Calculated properties

compound & symmetry & theory & width of the transparency window above the lowest plasmon [eV] & spectral width of the hyperbolic region [eV] & metric chroma (C*) & lightness L* & a* (CIE 1976 L*a*b*) & CIELAB b* \\
\hline
LaPt2O4 & No. 88 & r2SCAN & 0.00 & 0.80 & 17 & 39 & 4 & -16 \\
Ba9Sn5Br16 & No. 156 & r2SCAN & 0.00 & 0.27 & 17 & 59 & 1 & 17 \\
Ca4MgNi3H12 & Im-3m & r2SCAN & 0.06 & 0.00 & 2 & 68 & 2 & -1 \\
NaCu3S8 & No. 148 & r2SCAN & 0.00 & 0.00 & 28 & 38 & 21 & -18 \\